According to r2SCAN meta-GGA, monoclinic La2Fe2Al2C in C2/m has a shortest distance from Al to its first shell of neighbours of 2.395 Å and a longest distance from Al to its first shell of neighbours of 2.396 Å.